| compound | space group | method | remark | top zone-centre optical mode [1/cm] |
|---|---|---|---|---|
| GaAlS3 | R-3 | DFT-LDA | without LO-TO splitting | 412 |